| formula | case | theory | remark | ΔE_vac relative to the adsorbate-free surface [eV] |
|---|---|---|---|---|
| amorphous SiO2 with 4.1 OH per nm² | adsorbed product of the step O-H* + SiH2(NEt2)2 → O-SiH2(NEt2)* + HNEt2, coverage 0.69 per nm² | r2SCAN on r2SCAN+rVV10 geometries | one small patch, and a learned potential made the glass; the surface is metastable, as it has a lower form; the product may have lower forms | -0.15 |
| clean Si(100)-p(2×2) surface with asymmetric dimers | reacted B2H6 (rearranged), coverage 0.85 per nm² | r2SCAN on r2SCAN+rVV10 geometries | other products may be lower | 0.19 |
| bare alpha-Al2O3 (0001) | intact adsorbed aniline, coverage 0.73 per nm² | r2SCAN on r2SCAN+rVV10 geometries | - | -0.88 |
| non-crystalline HfO2 carrying 6.7 OH per nm² of surface | reacted CH2 (turned into CH3 (with H from the slab, on O)), coverage 0.84 per nm² | r2SCAN on r2SCAN+rVV10 geometries | one small patch, and a learned potential made the glass; other products may be lower | -0.01 |
| β-Si3N4(0001) with 6.0 NH2 and 6.0 NH per nm² | intact adsorbed WF6, coverage 0.67 per nm² | r2SCAN on r2SCAN+rVV10 geometries | - | 1.17 |
| bare amorphous InGaZnO4 | intact adsorbed ZnMe2, coverage 0.86 per nm² | r2SCAN on r2SCAN+rVV10 geometries | one small patch, and a learned potential made the glass; at best metastable, as a reacted form is lower | -0.55 |